Simulation summary

one Fe atom on free-standing monolayer 1H-WSe2 with two neighbouring Se vacancies in the upper face | RPBE on r2SCAN+rVV10 geometries (remark: not checked against measurements) | ΔE‡ for downward passage through the sheet, relative to the landing site on the upper face: 2.68 eV | energy barrier for penetration through the sheet from below, measured from the landing site: 0.31 eV
dissociative ionization of gaseous ZrCl2 into ZrCl + Cl⁺ + 2 e⁻ by electron impact | r2SCAN-D4//ωB97X-D3(BJ) (remark: not checked against measurements; a ground state's spin is unsure) | thermodynamic threshold energy at 0 K: 18.31 eV
solid C9H27PSi3 (SMILES C[Si](C)(C)P([Si](C)(C)C)[Si](C)(C)C), P21/c molecular crystal with 4 formula units in the primitive unit cell | rev-vdW-DF2 | mean r(Si–P): 2.262 Å | mean r(Si–C): 1.886 Å | shortest nonbonded H...H distance between molecules: 2.26 Å | shortest C···H contact between neighbouring molecules: 2.91 Å | shortest P···H contact between neighbouring molecules: 3.04 Å
one Zr atom on a free-standing pristine MoSe2 monolayer with the trigonal prismatic 1H structure | HSE06+rVV10 on r2SCAN+rVV10 geometries (remark: not checked against measurements; a trap on the path costs more to leave; assumes that the spin changes freely; this method shows no barrier at that structure) | activation energy for penetration of the sheet from the site where it lands: -0.02 eV
atomic O adsorbed on TiN(111), with a full layer of F in the places of the next N, adsorbate loading of 1.08 per nm² | RPBE (remark: not checked against measurements; an idealized termination; a bond of the surface opens) | binding energy to the surface (negative if bound): -5.30 eV | ΔE_ads relative to ½ O2(g): -2.40 eV
β-Si3N4(0001) with NH2 and NH coverages of 6.0 and 6.0 nm⁻², band of the antisymmetric N-H stretch of hydrogen-bonded NH2 bonded to Hf and Si (one mode per cell) at the reacting site after the step N-H* + Hf(OMe)4 → N-Hf(OMe)3* + MeOH, 1.5 nm² surface cell | rev-vdW-DF2 (remark: the product may have lower forms) | bond length averaged over the stretching bonds: 1.027 Å
single Co adatom on the Ru(0001) surface alloy with 25 at.% In in the outermost layer | transition-state theory on r2SCAN+rVV10 with PBEsol's prefactor (remark: not checked against measurements; the slab's magnetism may be an artefact; the added element's arrangement is assumed) | single-path hopping rate in the most favourable direction at 25 °C: 3.0 s⁻¹ | single-path hopping rate in the most favourable direction at 100 °C: 810 s⁻¹ | single-path hopping rate in the most favourable direction at 250 °C: 480000 s⁻¹ | single-path hopping rate in the most favourable direction at 400 °C: 1.7e+07 s⁻¹
amorphous In-Ga-Zn oxide (In:Ga:Zn = 2:3:1), O atom (bonded to 1 In and 2 Ga; to 2 In and 2 Ga without the defect; 2.32 Å from the defect) at an O vacancy holding one H (charge -1; as H on metal; the missing O was bonded to 2 In and 1 Ga; nearest metals Ga at 1.8 Å, In at 2.2 Å, In at 2.2 Å, Ga at 3.4 Å and In at 3.5 Å) | HSE06 on r2SCAN geometries (remark: such values missed their lab check; a learned potential made the glass; it may ionize in a larger cell; metals trap two of the electrons, and in HSE06 such forms are almost never as stable as charge +1; includes a lasting rearrangement of the glass) | ¹⁷O quadrupole coupling constant (C_Q): 3.76 MHz